Calculated properties

* Hf₃Rh₂NiGa₃ in P6̄2m, #189, (101̄0)-oriented surface, 18.4 Å thick layer: HSE12s calculated band gap Eg 0.00 eV
* Fe5Pt4Ni7 in Pmmm: DFT-r2SCAN DOS within ~0.4 eV of EF 0.635 states/eV per atom, DOS spin polarization near EF -58.89 %, VRH shear modulus G 94.23 GPa, Young's modulus (Voigt–Reuss–Hill average) 245.9 GPa, maximum local spin moment 3.372 Bohr magnetons, Poisson's ratio (Voigt–Reuss–Hill average) 0.305
* Y8CP3Se3 in R-3m, Lu substituting for Y (6-fold site), 1 in 16: optB88-vdW DOS within ~0.4 eV of EF 0.484 states/eV per atom
* Y8C4Bi in C2/m: MVS DOS within ~0.4 eV of EF 0.643 states/eV per atom
* C15 TiCo2 in Fd-3m: optB86b-vdW DOS within ~0.4 eV of EF 1.423 states/eV per atom
* AgMnSe2 in R3m, Mg substituting for Mn, 1 in 7: DFT-PBEsol (remark: not the ground state) DOS within ~0.4 eV of EF 0.448 states/eV per atom, DOS spin polarization near EF 34.31 %, net magnetic moment of the simulation cell (spin only) 22.95 Bohr magnetons, maximum local spin moment 3.616 Bohr magnetons
* Pb₄SnGeBr₁₂ in C2/m, #12: rVV10 (remark: doubtful: the cell and its end members may not have kept one structure) formation energy referenced to the R3̄m phases of Pb₂SnBr₆ and Pb₂GeBr₆ -0.588 meV/atom
* SnGe9Si2 in P-4m2, neutral Ge-on-Sn antisite, 48-atom cell, from the pure elements: DFT-PBEsol energy of formation -0.23 eV